## tetragonal Zn3AgRh2 (#123), neutral silver-on-zinc antisite defect (next to 4 Ag, 4 Rh and 6 Zn), 24-atom cell
DFT-HSE06 results
density of states within about 0.4 eV of the Fermi level: 0.229 states/eV per atom

## orthorhombic CoFe7B4 (#38)
DFT-HSE06 results
density of states within about 0.4 eV of the Fermi level: 0.312 states/eV per atom
spin polarisation near the Fermi level: -23.82 %
largest spin moment on one atom: 3.017 μB

## Ca3Mg7Zn4 (C2/m)
DFT-HSE06 results
density of states within about 0.4 eV of the Fermi level: 0.463 states/eV per atom

## orthorhombic Si2CGe (#26), substitutional aluminum on the silicon site (site 1 of 4), 1 in 16
optPBE-vdW results
density of states within about 0.4 eV of the Fermi level: 0.112 states/eV per atom

## B8 aluminum arsenide, substitutional sodium on the aluminum site, 4.17% Na
r2SCAN+SOC results
density of states within about 0.4 eV of the Fermi level: 0.268 states/eV per atom

## cubic AlPd (#198), substitutional nickel on the palladium site, 1 in 16
HISS results
density of states within about 0.4 eV of the Fermi level: 0.224 states/eV per atom

## Pd3Te4 (I41/amd), Cu substituting for Pd (4-fold site), 1 in 12
DFT-r2SCAN results
density of states within about 0.4 eV of the Fermi level: 0.536 states/eV per atom

## rhombohedral ordered PtTe0.875Se0.125 (#160)
rev-vdW-DF2 results
density of states within about 0.4 eV of the Fermi level: 0.482 states/eV per atom
energy of mixing from PtTe and PtSe in the R-3m structure: 1.703 meV/atom